Calculated properties

Task: estimate the SevenNet-0 (machine-learned potential) result for tetragonal N4 Nb1 Ti1 Zr2 [I4/mmm].
Answer: elastic stiffness coefficient c44 55.67 GPa, Hill-averaged Poisson ratio 0.350, longitudinal acoustic velocity (polycrystalline average) 7.679 km/s, transverse acoustic velocity vT in polycrystalline form 3.689 km/s and θD^el 548.3 K

Task: estimate the PET-OMat-S (machine-learned potential) result for rhombohedral As1 Au1 Sr2 [R-3m].
Answer: elastic stiffness coefficient c44 23.04 GPa, Hill-averaged Poisson ratio 0.243, longitudinal acoustic velocity (polycrystalline average) 3.059 km/s, transverse acoustic velocity vT in polycrystalline form 1.782 km/s and θD^el 182.8 K

Q: What does PET-OMat-S (machine-learned potential) give for RuAsO4 [I41md]?
A: The elastic stiffness coefficient c44 is 110.2 GPa, the Hill-averaged Poisson ratio is 0.225, the longitudinal acoustic velocity (polycrystalline average) is 6.778 km/s, the transverse acoustic velocity vT in polycrystalline form is 4.040 km/s and the θD^el is 606.1 K.

Task: estimate the DFT (PBEsol) result for cubic Ag1 Lu1 Mg2 [F-43m].
Answer: elastic stiffness coefficient c44 45.32 GPa, Drude ħω_p (rms average over x, y and z) 4.565 eV, ρ0λ averaged over transport directions 14.34 10⁻¹⁶ Ω m², Hill-averaged Poisson ratio 0.308, longitudinal acoustic velocity (polycrystalline average) 3.752 km/s and transverse acoustic velocity vT in polycrystalline form 1.975 km/s

Task: estimate the HSE06 hybrid DFT result for cubic Ag1 Hf1 Ir1 Sc1 [F-43m].
Answer: elastic stiffness coefficient c44 58.98 GPa, Hill-averaged Poisson ratio 0.364, longitudinal acoustic velocity (polycrystalline average) 4.239 km/s, transverse acoustic velocity vT in polycrystalline form 1.962 km/s and θD^el 249.9 K

Q: What does EAM (force field) give for rhombohedral Al3 Pd1 Ti2 [R-3m] (remark: doubtful: it relaxed to a cell whose proportions differ from the given one's by over 8%)?
A: The elastic stiffness coefficient c44 is 30.06 GPa, the Hill-averaged Poisson ratio is 0.318, the longitudinal acoustic velocity (polycrystalline average) is 4.829 km/s, the transverse acoustic velocity vT in polycrystalline form is 2.496 km/s and the θD^el is 323.3 K.

Task: estimate the SevenNet-l3i5 (machine-learned potential) result for tetragonal Ag8 Mo1 [I4/mmm].
Answer: elastic stiffness coefficient c44 41.00 GPa, Hill-averaged Poisson ratio 0.368, longitudinal acoustic velocity (polycrystalline average) 3.681 km/s, transverse acoustic velocity vT in polycrystalline form 1.683 km/s and θD^el 214.7 K

Task: estimate the PET-OMat-S (machine-learned potential) result for hexagonal C1 Hf1 Sb1 Ti1 [P63mc].
Answer: elastic stiffness coefficient c44 101.1 GPa, Hill-averaged Poisson ratio 0.265, longitudinal acoustic velocity (polycrystalline average) 5.100 km/s, transverse acoustic velocity vT in polycrystalline form 2.882 km/s and θD^el 376.2 K

Task: estimate the PET-OMat-S (machine-learned potential) result for tetragonal Ga3 Ni2 Pt1 [P4/mmm].
Answer: elastic stiffness coefficient c44 46.54 GPa, Hill-averaged Poisson ratio 0.418, longitudinal acoustic velocity (polycrystalline average) 4.148 km/s, transverse acoustic velocity vT in polycrystalline form 1.557 km/s and θD^el 221.8 K

Task: estimate the optB88-vdW result for trigonal Ag2 As2 Ba1 Ca1 [P-3m1].
Answer: elastic stiffness coefficient c44 26.86 GPa, Hill-averaged Poisson ratio 0.264, longitudinal acoustic velocity (polycrystalline average) 3.890 km/s, transverse acoustic velocity vT in polycrystalline form 2.205 km/s and θD^el 247.7 K

Q: What does SevenNet-l3i5 (machine-learned potential) give for rhombohedral Fe1 Nb2 V3 [R-3m]?
A: The elastic stiffness coefficient c44 is 19.71 GPa, the Hill-averaged Poisson ratio is 0.418, the longitudinal acoustic velocity (polycrystalline average) is 5.455 km/s, the transverse acoustic velocity vT in polycrystalline form is 2.050 km/s and the θD^el is 283.4 K.

Q: What does PET-OMat-S (machine-learned potential) give for rhombohedral Cr1 Mo3 Ta1 Zr1 [R3m]?
A: The elastic stiffness coefficient c44 is 51.14 GPa, the Hill-averaged Poisson ratio is 0.373, the longitudinal acoustic velocity (polycrystalline average) is 5.307 km/s, the transverse acoustic velocity vT in polycrystalline form is 2.389 km/s and the θD^el is 312.3 K.

Task: estimate the PET-OMat-S (machine-learned potential) result for tetragonal In2 S1 Se2 [I41md].
Answer: elastic stiffness coefficient c44 13.59 GPa, Hill-averaged Poisson ratio 0.220, longitudinal acoustic velocity (polycrystalline average) 3.033 km/s, transverse acoustic velocity vT in polycrystalline form 1.817 km/s and θD^el 182.6 K

Q: What does MACE-MPA-0 (machine-learned potential) give for rhombohedral Li2 P2 Rb2 Sr1 [R-3m]?
A: The elastic stiffness coefficient c44 is 2.74 GPa and the Hill-averaged Poisson ratio is 0.332.

Task: estimate the PET-OMAD-S (machine-learned potential) result for trigonal Au1 Cu4 In1 [P3m1].
Answer: elastic stiffness coefficient c44 42.83 GPa, Hill-averaged Poisson ratio 0.383, longitudinal acoustic velocity (polycrystalline average) 3.877 km/s, transverse acoustic velocity vT in polycrystalline form 1.689 km/s and θD^el 233.7 K

Task: estimate the PET-OMat-S (machine-learned potential) result for Ag4Si [I-42m].
Answer: elastic stiffness coefficient c44 41.91 GPa and Hill-averaged Poisson ratio 0.364

Q: What does PET-OMAD-S (machine-learned potential) give for tetragonal Al1 B2 N2 P1 [I-4m2]?
A: The elastic stiffness coefficient c44 is 187.1 GPa, the Hill-averaged Poisson ratio is 0.188, the empirically estimated Vickers hardness is 24.43 GPa, the longitudinal acoustic velocity (polycrystalline average) is 11.50 km/s, the transverse acoustic velocity vT in polycrystalline form is 7.126 km/s and the θD^el is 1111 K.

Task: estimate the PET-OMAD-S (machine-learned potential) result for TaZr2Mo5 [I4/mmm].
Answer: elastic stiffness coefficient c44 35.17 GPa, Hill-averaged Poisson ratio 0.381, longitudinal acoustic velocity (polycrystalline average) 4.781 km/s, transverse acoustic velocity vT in polycrystalline form 2.100 km/s and θD^el 275.5 K

Q: What does PET-OMAD-S (machine-learned potential) give for CdHgTe2 [I-42d]?
A: The elastic stiffness coefficient c44 is 17.10 GPa, the Hill-averaged Poisson ratio is 0.370, the longitudinal acoustic velocity (polycrystalline average) is 2.808 km/s, the transverse acoustic velocity vT in polycrystalline form is 1.276 km/s and the θD^el is 131.6 K.

Q: What does MACE-MPA-0 (machine-learned potential) give for rhombohedral C4 Mo2 Ta1 V1 [R-3m]?
A: The elastic stiffness coefficient c44 is 201.7 GPa, the Hill-averaged Poisson ratio is 0.288, the longitudinal acoustic velocity (polycrystalline average) is 7.609 km/s, the transverse acoustic velocity vT in polycrystalline form is 4.152 km/s and the θD^el is 633.1 K.

Task: estimate the PET-MAD-S 1.6 (machine-learned potential) result for CdHg2Zn2Te5 [R3m].
Answer: elastic stiffness coefficient c44 15.15 GPa, Hill-averaged Poisson ratio 0.323, longitudinal acoustic velocity (polycrystalline average) 3.126 km/s, transverse acoustic velocity vT in polycrystalline form 1.599 km/s and θD^el 167.0 K

Q: What does SevenNet-0+D3(BJ) (machine-learned potential) give for rhombohedral Ca1 F6 Re1 [R-3]?
A: The elastic stiffness coefficient c44 is 20.38 GPa, the Hill-averaged Poisson ratio is 0.097, the longitudinal acoustic velocity (polycrystalline average) is 2.377 km/s, the transverse acoustic velocity vT in polycrystalline form is 1.588 km/s and the θD^el is 202.8 K.

Q: What does PET-OMat-S (machine-learned potential) give for rhombohedral Hf1 N2 Y1 [R-3m]?
A: The elastic stiffness coefficient c44 is 156.9 GPa, the Hill-averaged Poisson ratio is 0.210, the longitudinal acoustic velocity (polycrystalline average) is 6.454 km/s, the transverse acoustic velocity vT in polycrystalline form is 3.908 km/s and the θD^el is 547.8 K.

Q: What does PET-OMAD-S (machine-learned potential) give for rhombohedral Al3 As3 Bi1 Ga1 [R3m]?
A: The elastic stiffness coefficient c44 is 26.87 GPa, the Hill-averaged Poisson ratio is 0.278, the longitudinal acoustic velocity (polycrystalline average) is 4.464 km/s, the transverse acoustic velocity vT in polycrystalline form is 2.474 km/s and the θD^el is 281.0 K.